With DFT (PBEsol), we obtain for ZrO2(100) surface in P4_2/nmc, No. 137 (7.2 Å thick film) (remark: doubtful: it includes the strain energy of another functional's geometry) a surface energy per unit area of 1.07 J/m². In experiments on ZrO2 (tetragonal, P42/nmc), the mean surface energy is 0.9 J/m² (nanostructure, surface enthalpy, nanocrystalline samples, area from XRD crystallite size, oxide melt solution calorimetry).